DFT results

- Zr3Os2Hg2(001) slab (space group P4/mmm, #123): the study of adsorption in HSE06 (starting from r2SCAN's structures) adsorption energy of H by HSE06 0.56 eV